r²SCAN+rVV10 gives Li3PO4 (P63mc) a bulk modulus of 78 GPa, a G of 42 GPa and a Young's modulus (Y) of 107 GPa. r²SCAN+rVV10 predicts that trigonal potassium barium oxide (K2BaO2) (P-3m1, trigonal) has a bulk modulus of 44 GPa, a G of 21 GPa and a Young's modulus (Y) of 54 GPa. r²SCAN+rVV10 predicts that BaTh2Si6 (P6/mmm) has a bulk modulus of 86 GPa, a G of 22 GPa and a Young's modulus (Y) of 61 GPa. r²SCAN+rVV10 predicts that cubic intermetallic Ba2Pd (Fm-3m, cubic) has a bulk modulus of 25 GPa, a G of 7 GPa and a Young's modulus (Y) of 18 GPa.